Computed values

r2SCAN+rVV10 with HSE06 band edges gives barium telluride (100) [Fm-3m]/strontium oxide (100) [Fm-3m], lattice match 2 a valence band offset of the film with respect to the substrate of 0.996 eV and a conduction band offset of the film with respect to the substrate of -1.74 eV.